| Crystal | Case | Functional | Remark | Result |
|---|---|---|---|---|
| α-cristobalite SiO2(101) with 4.9 single silanols per nm² | band of the O-H stretch of weakly hydrogen-bonded OH bonded to Si (the 2nd highest in wavenumber of 3 such; one mode per cell) at the reacting site after the step O-H* + HfI4 → O-HfI3* + HI, 1.6 nm² cell | HSE06-D3(BJ) | the product may have lower forms | mean bond length ⟨r⟩ of the stretching bonds 0.962 Å |
| NH2/NH-terminated β-Si3N4(0001) (6.0 NH2 nm⁻², 6.0 NH nm⁻²) | band of the less bonded N-H stretch of hydrogen-bonded NH2 bonded to Hf and Si (one mode per cell) at the reacting site after the step N-H* + HfCl4 → N-HfCl3* + HCl, 1.5 nm² cell | rev-vdW-DF2 | the product may have lower forms | mean bond length ⟨r⟩ of the stretching bonds 1.027 Å |
| hydroxyl-terminated α-Al2O3(0001) (15.3 μ-OH/nm²) | band of the O-H stretch of hydrogen-bonded OH bonded to two Al and Hf (the lower in wavenumber of 2 such; one mode per cell) at the reacting site after the step O-H* + Hf(OMe)4 → O-Hf(OMe)3* + MeOH, 1.4 nm² cell | GGA-PBEsol | the product may have lower forms | mean bond length ⟨r⟩ of the stretching bonds 0.987 Å |
| bare Ir(111) | band of the symmetric C-H stretch of CH3 bonded to Ir (one mode per cell) at the reacting site after the step SiMe3* → SiMe2* + Me* (earlier: SiMe3(NMe2) dissociates at its bond to NMe2), 1.0 nm² cell | r²SCAN+rVV10 | the product may have lower forms | mean bond length ⟨r⟩ of the stretching bonds 1.093 Å; bond-parallel Cartesian force constant k_∥ between the two bonded atoms 30.1 eV/Å² |
| bare Mo(110) | band of the Mo-O stretch of O bonded to C and three Mo (mixed with the skeletal bend at Mo bonded to 10 Mo and O; the lower in wavenumber of 2 such; one mode per cell) at the reacting site before the step OMe* + H* → MeOH (earlier: MeOH dissociates at a bond to H), 1.1 nm² cell | r²SCAN+rVV10 | - | mean bond length ⟨r⟩ of the stretching bonds 2.218 Å; bond-parallel Cartesian force constant k_∥ between the two bonded atoms 4.2 eV/Å²; weight of the assigned motion in the band 51 % |
| amorphous HfO2 with 6.7 OH per nm² | band of the antisymmetric Hf-O stretch of O bonded to two Hf (one mode per cell) at the reacting site before the step O-HfCl3* + H2O → O-HfCl2(OH)* + HCl (earlier: HfCl4 binds at O-H and loses Cl as HCl), 1.2 nm² cell | rev-vdW-DF2 | one small patch, and a learned potential made the glass | mean bond length ⟨r⟩ of the stretching bonds 1.914 Å |
| clean, 2×1-reconstructed (001) face of silicon | band of the Ge-H stretch of GeH2 bonded to C and Si (the higher in wavenumber of 2 such; one mode per cell) at the reacting site after the step GeH3CH3(g) → GeH2CH3* + H* (at the two atoms of one dimer (bare Si and bare Si)), 2.4 nm² cell | GGA-PBEsol | the product may have lower forms | mean bond length ⟨r⟩ of the stretching bonds 1.539 Å |
| clean, 2×1-reconstructed (001) face of germanium | band of the symmetric As-H stretch of AsH2 bonded to Ge (one mode per cell) at the reacting site after the step AsH3(g) → AsH2* + H* (at the two atoms of one dimer (bare Ge and bare Ge)), 2.6 nm² cell | GGA-PBEsol | the product may have lower forms | mean bond length ⟨r⟩ of the stretching bonds 1.538 Å |
| Ru(0001), with a quarter layer of O in hcp hollows (2×2) | band of the antisymmetric C-H stretch of CH3 bonded to O (2 modes per cell) at the reacting site after the step MeOH → OMe* + H* (MeOH dissociates at a bond to H), 1.0 nm² cell | r²SCAN+rVV10 | the product may have lower forms | mean bond length ⟨r⟩ of the stretching bonds 1.093 Å; bond-parallel Cartesian force constant k_∥ between the two bonded atoms 30.1 eV/Å² |
| amorphous InGaZnO4 with 6.9 OH per nm² | band of the Al-O stretch of O bonded to Al and two Zn (mixed with the skeletal bend at Zn bonded to four O; one mode per cell) at the reacting site before the step O-H* + O-AlCl2* → (O)2AlCl* + HCl (earlier: AlCl3 monomer binds at O-H and loses Cl as HCl), 1.2 nm² cell | GGA-PBEsol | one small patch, and a learned potential made the glass; other bonds also changed, which the equation doesn't show | mean bond length ⟨r⟩ of the stretching bonds 1.738 Å |
| bare InP(110) | band of the In-Cl stretch of Cl bonded to In (one mode per cell) at the reacting site after the step MoO2Cl2 → MoO2Cl* + Cl*, 1.5 nm² cell | r²SCAN+rVV10 | the product may have lower forms | mean bond length ⟨r⟩ of the stretching bonds 2.377 Å; bond-parallel Cartesian force constant k_∥ between the two bonded atoms 9.6 eV/Å² |
| ZnS(110) (B3 structure) with a partially dissociated H2S layer (1:1 with surface Zn, one-third present as SH + H) | band of the S-H stretch of weakly hydrogen-bonded SH2 bonded to Zn (the lower in wavenumber of 2 such; one mode per cell) at the reacting site before the step S-H* + HfCl4 → S-HfCl3* + HCl, 1.2 nm² cell | r²SCAN+rVV10 | - | mean bond length ⟨r⟩ of the stretching bonds 1.368 Å; bond-parallel Cartesian force constant k_∥ between the two bonded atoms 20.2 eV/Å²; H-bond contact distance between H and S 2.37 Å |